{"formula": "cubic TlPdSr2", "sg": "Fm-3m", "xc": "DFT (PBE)", "density [g/cm³]": 6.66, "energy above competing phases [meV/atom]": 133, "cohesive energy [eV/atom]": 2.62, "states at Fermi level [per eV per atom]": 0.83}
{"formula": "hexagonal BFO", "sg": "P6_3/mmc", "xc": "r2SCAN+U", "density [g/cm³]": 7.61, "measured": "BiFeO3 (R3c): density = 8.4 g/cm³"}
{"formula": "trigonal Eu2IF3", "sg": "P-3m1", "xc": "DFT (r2SCAN)", "density [g/cm³]": 6.80, "energy above competing phases [meV/atom]": 33, "cohesive energy [eV/atom]": 4.91}
{"formula": "orthorhombic SnTiSb", "sg": "Fddd", "xc": "DFT (PBE)", "density [g/cm³]": 7.22, "energy above competing phases [meV/atom]": -7, "cohesive energy [eV/atom]": 4.05, "states at Fermi level [per eV per atom]": 0.58}